First-principles data

Crystal; System; Functional; Result
stepped silicon (001)-(2×1) surface, nonrebonded SB edge structure, all other surface sites capped by H; reaction NH3(g) → NH2* + H* (dissociative adsorption) at two neighbouring atoms of a step's edge (bare Si and bare Si), periodic surface cell, 4.73 nm²; r2SCAN+rVV10; "length of the newly formed N-Si bond in the product 1.73 angstrom; length of the newly formed H-Si bond in the product 1.50 angstrom"
β-Si3N4(0001) (surface coverage per nm²: 6.0 Cl, 6.0 NH); reaction Cl* + SiMe3(NMe2) → NMe2* + SiMe3Cl (SiMe3(NMe2) = (dimethylamino)trimethylsilane), simulation cell cross-section 1.50 nm²; r2SCAN+rVV10; N–Si bond length of the newly formed bond in the product 1.71 angstrom